First-principles data

Q: What does DFT-HSE06 give for F_i in amorphous InGaZnO4 generated with a cooling rate of 3 K/ps (mean over sites) (remark: a learned potential made the glass; not checked against measurements; a lower hop is often missed; one hop doesn't show how mobile it is)?
A: The minimum single-hop activation energy for F migration, q = -1 is 0.98 eV.